Crystal, Symmetry, Case, Theory, Remark, Ideal tensile strength (first peak of the true stress) [GPa], Engineering tensile strain at the peak stress [%], Change in the ideal tensile strength from the pure host's [%]
Ru, P6₃/mmc, "ordered alloy formed by replacing 1 out of every 16 Ru atoms with Pb, neutral Ru₁₅Pb supercell, space group P6̄m2, uniaxial tension along [0001], all other stress components relaxed", RPBE, not checked against measurements; earlier instabilities weren't tested; the pure host has one before its peak, 25.4, 12.5, -36.1